We ran rev-vdW-DF2 on HCN adsorbed on Ir(111) already carrying 6.8 CN adsorbates per square nanometre (1.03 nm² cell) (remark: the search may have missed a lower arrangement of the layer) and found that its shortest N-Ir distance (adsorbate N, surface Ir) is 1.97 Å, its adsorbate C–H bond length is 1.08 Å and its adsorbate C–N bond length is 1.15 Å.